Calculated properties

CrCaGe<sub>2</sub>O<sub>6</sub> in P2<sub>1</sub>/c / r2SCAN+U / electron effective mass at 12° from the c axis: 0.44 mₑ / conduction-band effective mass along b: 0.48 mₑ / conduction-band effective mass 12° off the bc-plane normal: 0.53 mₑ
Pb<sub>2</sub>Te<sub>3</sub> in C2/c / r2SCAN+rVV10 / conduction-band effective mass along b: 0.21 mₑ / electron mass 9° off the [101] direction: 0.30 mₑ / electron mass 17° off the [10−1] direction: 1.1 mₑ
ZnTeO<sub>3</sub> in Pnma / DFT-r2SCAN / electron effective mass m<sub>e</sub>* along the a direction: 0.98 mₑ / conduction-band effective mass along b: 1.1 mₑ / electron mass parallel to the c-axis: 1.2 mₑ
IrMgCa<sub>2</sub>O<sub>6</sub> in C2/m / DFT-r2SCAN / electron effective mass perpendicular to the bc plane: 0.81 mₑ / electron mass parallel to the c-axis: 1.5 mₑ / conduction-band effective mass along b: 1.5 mₑ
TcRb<sub>2</sub>Br<sub>2</sub>Cl<sub>4</sub> in I4/mmm / r2SCAN+rVV10 / effective mass of electrons in the (001) plane: 2.3 mₑ
Bi2MnTe4 in R-3m / r2SCAN+rVV10 / effective mass of electrons in the (001) plane: 0.31 mₑ / electron mass parallel to the c-axis: 1.0 mₑ
VCaRbBr<sub>6</sub> in P312 / r2SCAN+U+rVV10 / effective mass of electrons in the (001) plane: 12 mₑ / electron mass parallel to the c-axis: 7.2 mₑ
C<sub>10</sub>H<sub>9</sub>FN<sub>2</sub>O<sub>4</sub> in P-1 / r2SCAN+rVV10 / electron mass 3° off the [10−1] direction: 3.1 mₑ / conduction-band effective mass at 12° to the b direction: 25 mₑ
C<sub>11</sub>H<sub>10</sub>N<sub>4</sub>O<sub>3</sub>S<sub>2</sub> in P-1 / r2SCAN+rVV10 / effective electron mass m*<sub>e</sub> (∥ [10−1]): 3.0 mₑ / electron mass 27° off the [101] direction: 42 mₑ
VAlRbF<sub>6</sub> in Imma / r2SCAN+U / electron effective mass m<sub>e</sub>* along the a direction: 0.54 mₑ / electron mass parallel to the c-axis: 0.56 mₑ / conduction-band effective mass along b: 0.56 mₑ
FrMoF4 in P4/mbm / r2SCAN+U / effective mass of electrons in the (001) plane: 0.68 mₑ
NpAg<sub>2</sub>KBr<sub>8</sub> in P-1 / r2SCAN+rVV10 / conduction-band effective mass at 3° to the b direction: 0.23 mₑ / electron mass 6° off the [111] direction: 9.2 mₑ
ZnLi<sub>10</sub>P<sub>4</sub>S<sub>16</sub> in P1 / DFT-r2SCAN / conduction-band effective mass along b: 0.64 mₑ / electron effective mass at 13° from the c axis: 1.3 mₑ / conduction-band effective mass 13° off the bc-plane normal: 6.9 mₑ
PbHF<sub>5</sub> in C2/c / r2SCAN+rVV10 / electron effective mass at 14° from the c axis: 0.64 mₑ / conduction-band effective mass 14° off the bc-plane normal: 0.69 mₑ / conduction-band effective mass along b: 0.91 mₑ
P<sub>2</sub>O<sub>3</sub> in P2<sub>1</sub> / r2SCAN+rVV10 / electron mass 4° off the [10−1] direction: 0.68 mₑ / conduction-band effective mass along b: 2.3 mₑ / electron mass 2° off the [101] direction: 5.4 mₑ
CuCd(AsO4)(OH) in Pnma / DFT-r2SCAN / electron mass parallel to the c-axis: 5.6 mₑ / conduction-band effective mass along b: 7.5 mₑ / electron effective mass m<sub>e</sub>* along the a direction: 11 mₑ